1. α-cristobalite SiO2(101) with 4.9 single silanols per nm², etch step (*O)3SiCl + HF(g) → (*O)3SiF + HCl(g) (HF replacing Cl), 1.63 nm² cell: r²SCAN+rVV10 (remark: this method missed its lab check on barriers; a higher saddle may lie on the way) activation barrier (from the adsorbed state) 1.81 eV, transition-state energy (relative to the separated reactants) 1.09 eV, reverse barrier (from the adsorbed products) 1.96 eV